Computed values

Task: estimate the DFT-r2SCAN result for a Cu-on-Cd substitution (site 3 of 4) in MgCd$_4$Zn$_3$S$_8$ (Cm) (Cu doping level: 12.5%).
Answer: lattice constant a 27.06 Å, unit-cell edge length b 3.954 Å, c lattice constant 6.875 Å, average distance from the impurity site to the 4 nearest atoms 2.303 Å and ΔV$_{atom}$/V$_{atom}$ -2.317 %

Q: What does DFT-r2SCAN give for an As-on-Te substitution in Cu$_2$Al$_2$S$_3$Te (C2) (1-in-4 replacement)?
A: The lattice constant a is 11.99 Å, the unit-cell edge length b is 5.461 Å, the c lattice constant is 5.459 Å, the average distance from the impurity site to the 4 nearest atoms is 2.383 Å and the ΔV$_{atom}$/V$_{atom}$ is -1.303 %.

Task: estimate the DFT-r2SCAN result for a Zr-on-Y substitution in CaYCuTe$_3$ (Cmcm) (1-in-6 replacement).
Answer: lattice constant a 4.226 Å, unit-cell edge length b 14.27 Å, c lattice constant 11.28 Å, average distance from the impurity site to the 6 nearest atoms 2.972 Å and ΔV$_{atom}$/V$_{atom}$ -1.242 %

Task: estimate the DFT-r2SCAN result for In3PAs2 (P3m1).
Answer: lattice constant a 4.262 Å and c lattice constant 21.02 Å